Computed values

At the DFT-HSE06 level, barium yttrium tantalate in R3̄ shows an enthalpy of formation of -3.29 eV atom⁻¹.

At the DFT-r2SCAN level, AsCuLa in P3 (no spin) shows an enthalpy of formation of -1.09 eV atom⁻¹.